HSE06 on r2SCAN geometries run on amorphous In-Zn oxide (In:Zn = 1:2), O vacancy (charge +1; the missing O was bonded to 2 In and 2 Zn; nearest metals Zn at 2.1 Å, Zn at 2.2 Å, In at 2.3 Å, In at 2.6 Å and Zn at 3.3 Å) (remark: not checked against measurements; a learned potential made the glass; it may ionize in a larger cell; this form is never the stable one in HSE06) finished: standard deviation of the full EPR spectrum due to In, Ga and H hyperfine splittings = 232.2 mT, residual In, Ga and H hyperfine-induced ESR width without the dominant nucleus (SD of the full spectrum about its centre) = 135.7 mT, normalized participation ratio of the spin density (~160-atom cell) = 0.055
B3LYP-D4/C-PCM with no outer waters run on aqueous [Fe(NH3)2(H2O)4]²⁺, octahedral, quintet finished: O–H bond length for the most positively charged H = 0.971 angstrom, zero point energy EZP = 451.1 kJ/mol, CN_Fe = 6
r2SCAN+rVV10//rev-vdW-DF2 run on reaction MoCp2Cl* + Al(CH3)3Cl* → Mo(CH3)Cp2Cl* + Al(CH3)2Cl* on Mo(110) (remark: this method puts whole depositions too far uphill; a pose with a barely broken bond is lower) finished: ΔE of reaction with adsorbates at infinite separation = -1.08 eV
vdW-DF2 run on O(ads) on bare RuAl(110), atomic adsorption, surface concentration 1.00E14 cm-2 (remark: the same calculation in r2SCAN+rVV10 missed its lab check) finished: ΔE_ads (negative means binding) = -5.93 eV, binding energy relative to ½ O2 (negative = more stable than ½ O2) = -3.24 eV
r2SCAN-D4//PBE0-D3(BJ) run on gas-phase reaction La(hfac)3 + H2O → La(OH)(hfac)2 + Hhfac, hfac: hexafluoroacetylacetonato (remark: not checked against measurements) finished: reaction enthalpy at 298 K = 90.7 kJ/mol
r2SCAN on r2SCAN+rVV10 geometries run on a-MgSiO3, reaction Si-O + NH3 → Si-NH2 + H-O of one molecule with one Si-O bond, typical-bond average, N = 3 (remark: barely checked against measurements; a learned potential made the glass; probably about 0.2 eV too low, to judge by coupled cluster on molecules; the search is unsure in glasses with a metal; at some sites the attacked bond doesn't fully break; includes the molecule's move from another atom, where it may react more easily) finished: reaction barrier measured from the molecule's most stable state beside the bond = 2.38 eV
PBEsol ΔSCF on r2SCAN geometries run on diamond cubic Si (Fd-3m), B on Si's site next to Te on Si's site, charge +1, atom: B with 3 Si at 2.08 Å and 1 Te at 2.40 Å, part of the defect (remark: such values missed their lab check, which had only other elements; one k-point can split like atoms by about 0.3 eV) finished: B 1s BE shift referenced to the boron-on-silicon defect with charge -1 = 1.40 eV
PW6B95-D3(BJ)//ωB97X-D3(BJ) run on vapor-phase ligand metathesis of HfCl4 with SiH2Cl2 giving HfHCl3 and SiHCl3 (remark: not checked against measurements; a lower saddle may exist) finished: TS enthalpy at 298 K relative to separated reactants (singlet pathway, step 1 of 2) = 86.3 kJ/mol
HISS run on oxygen interstitial defect in a-In-Ga-O, In/Ga = 1/2, site relaxing to a peroxide at q = 0, d(O–Ga) = 2.00 Å and d(O–In) = 2.27 Å on the first O, d(O–Ga) = 1.91, 2.02 Å on the second (remark: a learned potential made the glass; not checked against measurements, and a related check on crystals missed; one site in one model) finished: transition level ε(0/2−) measured down from the CBM = 1.50 eV, transition level ε(0/2−) measured from the VBM = 2.50 eV
ωB97M-V//PBE0-D3(BJ) run on gas-phase reaction SeH(NiPr2) → Se + HNiPr2 (remark: not checked against measurements) finished: reaction enthalpy at 298 K = 107.8 kJ/mol, reaction Gibbs energy, ΔrG, at T = 298 K and p = 1 bar = 67 kJ/mol, reaction Gibbs energy, ΔrG, at T = 500 K and p = 1 bar = 40 kJ/mol, reaction Gibbs energy, ΔrG, at T = 700 K and p = 1 bar = 12 kJ/mol
r2SCAN+rVV10//rev-vdW-DF2 run on reaction N2* → 2 N* on Si-terminated CoSi2(111) (remark: not checked against measurements; the surface itself rearranges) finished: ΔE of reaction with adsorbates at infinite separation = 0.64 eV
PBE0-D3(BJ)//ωB97X-D3(BJ) run on the gas-phase ion-pair formation e⁻ + RhOCl2 → RhCl2⁺ + O⁻ + e⁻ (remark: not checked against measurements; a ground state's spin is unsure) finished: thermodynamic threshold energy at 0 K = 12.00 eV